Calculated properties

compound  symmetry  case  theory  nearest-neighbor Sr-S distance (charge state +2) [Å]  Sr off-site displacement, q = +2 [Å]  nearest-neighbor Sr-S distance (charge state 0) [Å]  Sr off-site displacement, q = 0 [Å]  nearest-neighbor Sr-S distance (charge state -2) [Å]  Sr off-site displacement, q = -2 [Å]
1T-hafnium(IV) sulfide  #164  Sr_Hf  r2SCAN+rVV10  2.97  2.13  2.75  1.39  2.78  0.05